Computed values

When a sheet of Hf2SSe3 [Pmn21] (1 layer) is calculated with optB88-vdW, the me* is 0.36 m_0. When CsCrI3 [Pbcn] is calculated with HSEsol (remark: doubtful), the calculated largest gap near EF is 1.254 eV and the calculated HOMO-LUMO gap is 1.254 eV. When the CrIr2Zn (110) surface [P4/mmm] (9.6-Å-thick slab) is calculated with vdW-DF-cx (remark: doubtful: it includes the strain energy of another functional's geometry), the γ_surf is 3.19 J m-2. We ran PET-MAD-S 1.6 (machine-learned potential) on La3PS2 [C2/m] and found that its Debye temperature ΘD from the average sound velocity is 317.1 K. When the ZnInNO (010) surface [Pmc2_1] (5.8-Å-thick slab) is calculated with TM (remark: doubtful: it includes the strain energy of another functional's geometry), the γ_surf is 0.69 J m-2. When As on the Se site (next to 1 Mn and 2 Pt) in a sheet of MnPt2Se6 (1 in every 18 substituted) is calculated with DFT-r2SCAN, the electron work function is 5.53 eV. When MgRh3Zn2O8 [R-3m] is calculated with DFT-PBEsol, the density of states N(E) averaged over approximately EF ± 0.4 eV is 0.462 states/eV per atom. When Pb on the Zr site in t-ZrO2 (1 in every 8 substituted) is calculated with DFT-HSE06, the a is 3.607 angstrom, the lattice constant c is 5.249 angstrom, the avg. dopant–NN distance (4 neighbors) is 2.084 angstrom and the relative change in volume per atom is 1.894 %. When a (11-20) slab of V2AlC (around 7 Å in thickness, indices relative to the ordered structure's axes, outermost Al exchanged for Sn) is calculated with DFT (LDA), the density of states N(E) averaged over approximately EF ± 0.2 eV is 0.770 states/eV per atom. When Ca2Ag2CuNi7 [Pm] is calculated with SevenNet-0 (machine-learned potential), the E_form is -0.13 eV/atom. We ran DFT-HSE06 on the (110) surface of TiPdZnAl [F-43m] (6.5 Å film) (remark: doubtful: it includes the strain energy of another functional's geometry) and found that its γ_surf is 1.45 J m-2. When V4SbSe8 [I-4m2] is calculated with PBEsol+DMFT, the maximum long-time d-shell magnetic moment in the paramagnetic phase is 0.931 μ_B and the largest instantaneous d-shell moment m_inst is 2.035 μ_B.